Calculated properties

Task: estimate the r2SCAN+U result for a neutral O-site vacancy in Ca2NiIrO6 (P2_1/c, No. 14).
Answer: ΔM_tot per vacancy 1.09 Bohr magnetons